{"formula": "FeNbPd₁₄", "sg": "#123", "xc": "DFT-r2SCAN", "mean Bader atomic volume of niobium [Å3]": 12.2, "mean Bader atomic volume of iron [Å3]": 10.7, "mean Bader atomic volume of palladium [Å3]": 15.4}
{"formula": "CCoLi₂O₇S", "sg": "#11", "xc": "r2SCAN+U", "mean Bader atomic volume of lithium [Å3]": 3.6, "mean Bader atomic volume of cobalt [Å3]": 9.5, "mean Bader atomic volume of carbon [Å3]": 3.5, "mean Bader atomic volume of sulfur [Å3]": 3.4, "mean Bader atomic volume of oxygen [Å3]": 16.0}
{"formula": "LiSnTm", "sg": "#186", "xc": "DFT-r2SCAN", "mean Bader atomic volume of lithium [Å3]": 3.5, "mean Bader atomic volume of thulium [Å3]": 18.8, "mean Bader atomic volume of tin [Å3]": 44.4}
{"formula": "Ag₄AuIn", "sg": "#12", "xc": "DFT-r2SCAN", "mean Bader atomic volume of silver [Å3]": 17.4, "mean Bader atomic volume of gold [Å3]": 20.7, "mean Bader atomic volume of indium [Å3]": 17.5}
{"formula": "Li₂NiO₂", "sg": "#164", "xc": "r2SCAN+U", "mean Bader atomic volume of lithium [Å3]": 2.7, "mean Bader atomic volume of nickel [Å3]": 9.1, "mean Bader atomic volume of oxygen [Å3]": 13.6}
{"formula": "Ba₃MoO₉Zr₂", "sg": "#12", "xc": "r2SCAN+U", "mean Bader atomic volume of barium [Å3]": 22.1, "mean Bader atomic volume of zirconium [Å3]": 9.9, "mean Bader atomic volume of molybdenum [Å3]": 10.4, "mean Bader atomic volume of oxygen [Å3]": 13.4}
{"formula": "Cd₂P₂Sr", "sg": "#164", "xc": "DFT-r2SCAN", "mean Bader atomic volume of strontium [Å3]": 19.1, "mean Bader atomic volume of cadmium [Å3]": 20.8, "mean Bader atomic volume of phosphorus [Å3]": 29.6}
{"formula": "As₂Cs₂CuK₃", "sg": "#194", "xc": "r2SCAN+rVV10", "mean Bader atomic volume of cesium [Å3]": 42.5, "mean Bader atomic volume of potassium [Å3]": 24.8, "mean Bader atomic volume of copper [Å3]": 28.0, "mean Bader atomic volume of arsenic [Å3]": 48.7}
{"formula": "Mn2CoRh9", "sg": "P4/mmm", "xc": "DFT-r2SCAN", "mean Bader atomic volume of manganese [Å3]": 9.8, "mean Bader atomic volume of cobalt [Å3]": 10.1, "mean Bader atomic volume of rhodium [Å3]": 14.8}
{"formula": "Ti2PdZn3", "sg": "Cmmm", "xc": "DFT-r2SCAN", "mean Bader atomic volume of titanium [Å3]": 11.9, "mean Bader atomic volume of palladium [Å3]": 18.2, "mean Bader atomic volume of zinc [Å3]": 15.8}
{"formula": "Br₁₂Cs₃Sn₄", "sg": "#229", "xc": "r2SCAN+rVV10", "mean Bader atomic volume of cesium [Å3]": 41.6, "mean Bader atomic volume of tin [Å3]": 20.8, "mean Bader atomic volume of bromine [Å3]": 40.0}
{"formula": "Hf₅In₂Mo", "sg": "#139", "xc": "DFT-r2SCAN", "mean Bader atomic volume of hafnium [Å3]": 18.3, "mean Bader atomic volume of molybdenum [Å3]": 24.6, "mean Bader atomic volume of indium [Å3]": 25.5}
{"formula": "CaAu2Zn5", "sg": "Immm", "xc": "DFT-r2SCAN", "mean Bader atomic volume of calcium [Å3]": 14.2, "mean Bader atomic volume of gold [Å3]": 25.5, "mean Bader atomic volume of zinc [Å3]": 15.8}
{"formula": "Ga₄Ti₃Zn₂", "sg": "#12", "xc": "DFT-r2SCAN", "mean Bader atomic volume of titanium [Å3]": 11.6, "mean Bader atomic volume of zinc [Å3]": 15.4, "mean Bader atomic volume of gallium [Å3]": 17.7}
{"formula": "MoO₇Pr₃", "sg": "#19", "xc": "r2SCAN+U", "mean Bader atomic volume of praseodymium [Å3]": 17.2, "mean Bader atomic volume of molybdenum [Å3]": 9.5, "mean Bader atomic volume of oxygen [Å3]": 14.3}
{"formula": "Y₂Zn", "sg": "#62", "xc": "DFT-r2SCAN", "mean Bader atomic volume of yttrium [Å3]": 20.3, "mean Bader atomic volume of zinc [Å3]": 37.0}